We ran r²SCAN on r²SCAN+rVV10 geometries on the reaction Si-O + H2 → Si-H + H-O of one molecule with one Si-O bond in amorphous ZrSiO4 (at one 1.61 Å bond picked for a low transition state, with the attacked Si bonded to 4 O, and the leaving O to 1 Si and 1 Zr at an angle of 126° to the bond) (remark: not checked against measurements; a learned potential made the glass; the search is unsure in glasses with a metal) and found that its relative energy ΔE of the reactant complex (free gas + empty glass = 0) is 0.09 eV.
We ran rev-vdW-DF2 on r²SCAN+rVV10 geometries on the reaction Si-N + CH3OH → Si-OCH3 + H-N of one molecule with one Si-N bond in a-SiOCN containing 11 at.% H (Si40O40N18C10H14 cell) (at one Si–N bond (1.74 Å) chosen for its low-lying transition state, where the attacked Si has 1 O and 3 N neighbors and the leaving N has 3 Si, at 110° and 115° to the bond) (remark: not checked against measurements; the glass is a bond-switching model) and found that its relative energy ΔE of the reactant complex (free gas + empty glass = 0) is -0.75 eV.
We ran PBE0-D3(BJ) on r²SCAN+rVV10 geometries on the reaction Si-O + H2O → Si-OH + H-O of one molecule with one Si-O bond in TiSi2O6 (amorphous) (attack on Si with 4 O ligands, at one bond of length 1.66 Å selected for a low TS, leaving O attached to 1 Si and 1 Ti at 142° relative to the bond) (remark: not checked against measurements; a learned potential made the glass; other bonds change too; the search is unsure in glasses with a metal; counted from a lower form of the glass) and found that its relative energy ΔE of the reactant complex (free gas + empty glass = 0) is -0.39 eV.
When the reaction Si-O + HBr → Si-Br + H-O of one molecule with one Si-O bond in SiO2 (amorphous, ordinary density, from bond switching) (one typical bond, r = 1.6 Å, θ(Si–O–Si) = 147°, nearest neighbors of attacked Si: 4 O, of leaving O: 2 Si) is calculated with r²SCAN+rVV10 (remark: not checked against measurements; the glass is a bond-switching model), the relative energy ΔE of the reactant complex (free gas + empty glass = 0) is 0.02 eV.
When the reaction C=C + NH3 → C(NH2)-CH of one molecule with one C=C bond in hydrogenated amorphous carbon (a-C:H) with 36% H (modelled as C96H54) (at one 1.32 Å bond picked as typical, with the attacked C bonded to 3 C, and the double bond's other C to 3 C at angles of 116° and 126° to the bond) is calculated with r²SCAN on r²SCAN+rVV10 geometries (remark: not checked against measurements; the glass is a bond-switching model), the relative energy ΔE of the reactant complex (free gas + empty glass = 0) is -0.21 eV.
When the reaction Si-C + HCl → Si-Cl + H-C of one molecule with one Si-C bond in amorphous silicon oxycarbide with 9% C and no H (modelled as Si42C10O64) (at one 1.89 Å bond picked as typical, with the attacked Si bonded to 2 O and 2 C, and the leaving C to 4 Si at angles of 82°, 112° and 120° to the bond) is calculated with PBE0-D3(BJ) on r²SCAN+rVV10 geometries (remark: not checked against measurements; the glass is a bond-switching model), the relative energy ΔE of the reactant complex (free gas + empty glass = 0) is -0.43 eV.
We ran PBE0-D3(BJ) on r²SCAN+rVV10 geometries on the reaction Si-N + CH3OH → Si-OCH3 + H-N of one molecule with one Si-N bond in Si2N2O (amorphous) (at one Si–N bond (1.73 Å) chosen for its low-lying transition state, where the attacked Si has 1 O and 3 N neighbors and the leaving N has 3 Si, at 93° and 156° to the bond) (remark: not checked against measurements; a learned potential made the glass; other bonds change too) and found that its relative energy ΔE of the reactant complex (free gas + empty glass = 0) is -0.17 eV.
When the reaction Si-CH3 + H2S → Si-SH + CH4 of one molecule with one Si-CH3 bond in OSG network (SiCOH) of composition Si30C10O55H30 with a third as many CH3 groups as silicon atoms (one bond chosen for a low TS, 1.84 Å long, coordination 3 O + 1 C at the attacked Si and 3 H + 1 Si at the leaving C, angles to the bond at that C 111°, 111°, 111°) is calculated with PBE0-D3(BJ) on r²SCAN+rVV10 geometries (remark: not checked against measurements; the glass is a bond-switching model), the relative energy ΔE of the reactant complex (free gas + empty glass = 0) is -0.41 eV.
We ran rev-vdW-DF2 on r²SCAN+rVV10 geometries on the reaction Si-O + HF → Si-F + H-O of one molecule with one Si-O bond in CaMgSi2O6 (amorphous) (for one 1.6 Å Si–O bond chosen for a low-energy transition state, attacked Si bonded to 4 O, leaving O bonded to 1 Si and 2 Ca at 94° and 134° to that bond) (remark: not checked against measurements; a learned potential made the glass; other bonds change too; the search is unsure in glasses with a metal) and found that its relative energy ΔE of the reactant complex (free gas + empty glass = 0) is -0.79 eV.
We ran rev-vdW-DF2 on r²SCAN+rVV10 geometries on the reaction B-O + H2S → B-SH + H-O of one molecule with one B-O bond in Si28B6P4O75 glass (a borophosphosilicate with Si, B and P in the atomic proportions 14:3:2) (attack on B with 3 O ligands, at one bond of length 1.37 Å selected for a low TS, leaving O attached to 1 B and 1 Si at 118° relative to the bond) (remark: not checked against measurements; the glass is a bond-switching model) and found that its relative energy ΔE of the reactant complex (free gas + empty glass = 0) is -0.46 eV.
We ran r²SCAN on r²SCAN+rVV10 geometries on the reaction Si-O + CH3OH → Si-OCH3 + H-O of one molecule with one Si-O bond in La2Si2O7 (amorphous) (one typical bond, r = 1.66 Å, θ(Si–O–Si) = 118°, nearest neighbors of attacked Si: 4 O, of leaving O: 2 Si) (remark: not checked against measurements; a learned potential made the glass; other bonds change too; the search is unsure in glasses with a metal) and found that its relative energy ΔE of the reactant complex (free gas + empty glass = 0) is 1.75 eV.
When the reaction Ge-O + NH3 → Ge-NH2 + H-O of one molecule with one Ge-O bond in GeO2 (amorphous) (for one 1.75 Å Ge–O bond chosen for its low-energy transition state, attacked Ge coordinated by 4 O, leaving O by 2 Ge, Ge–O–Ge angle 160°) is calculated with r²SCAN on r²SCAN+rVV10 geometries (remark: not checked against measurements; a learned potential made the glass), the relative energy ΔE of the reactant complex (free gas + empty glass = 0) is -0.97 eV.
When the reaction Se-Se + HCl → Se-Cl + H-Se of one molecule with one Se-Se bond in As2Se3 (amorphous) (scissile homonuclear Se–Se bond of 2.36 Å, picked for low TS energy, attacked Se bound to 1 Se and 1 As, leaving Se bound to 1 Se and 1 As at an angle of 99° to the bond) is calculated with rev-vdW-DF2 on r²SCAN+rVV10 geometries (remark: not checked against measurements; a learned potential made the glass), the relative energy ΔE of the reactant complex (free gas + empty glass = 0) is 0.18 eV.
When the reaction Si-H + H2S → Si-SH + H2 of one molecule with one Si-H bond in a-Si:H (10% H, H12Si108 cell) (typical bond of 1.5 Å, target Si with 1 H and 3 Si neighbours, departing H with 1 Si neighbours) is calculated with r²SCAN+rVV10 (remark: not checked against measurements; a learned potential made the glass; other bonds change too; some cells of the glass have a lower form), the relative energy ΔE of the reactant complex (free gas + empty glass = 0) is -0.33 eV.
When the reaction Hf-N + H2 → Hf-H + H-N of one molecule with one Hf-N bond in Hf2Si2O5N2 (amorphous) (attack on Hf bonded to 5 O and 3 N, cleaving one typical 2.46 Å bond to N that carries 1 Si and 3 Hf, at 94°, 94° and 127° to that bond) is calculated with r²SCAN on r²SCAN+rVV10 geometries (remark: not checked against measurements; a learned potential made the glass; the search is unsure in glasses with a metal), the relative energy ΔE of the reactant complex (free gas + empty glass = 0) is 1.13 eV.
We ran r²SCAN+rVV10 on the reaction Si-C + HCl → Si-Cl + H-C of one molecule with one Si-C bond in hydrogenated amorphous silicon carbon nitride (SiCN:H) with 21 at.% H (model composition Si46N32C26H28) (cleavage of one 1.94 Å bond chosen for a low-lying transition state, between an attacked Si bonded to 2 N and 2 C and a leaving C bonded to 4 Si at 85°, 91° and 134° to the cleaved bond) (remark: not checked against measurements; the glass is a bond-switching model; this glass's gap and easiest reactions may be those of defects) and found that its relative energy ΔE of the reactant complex (free gas + empty glass = 0) is -0.58 eV.